Simulation summary

amorphous InGaZnO4 of low density (4.75 g/cm³), O atom (bonded to 1 In, 1 Ga and 2 Zn; 3.04 Å from the defect) at an O vacancy holding two H (charge +2; as one H on metal and a hydroxyl; the missing O was bonded to 2 In and 1 Ga; nearest metals Ga at 1.7 Å, In at 2.0 Å, In at 2.3 Å, In at 3.6 Å and Zn at 4.6 Å) by LAK on r2SCAN geometries (remark: such values missed their lab check; a learned potential made the glass) => C_Q(¹⁷O) -2.80 MHz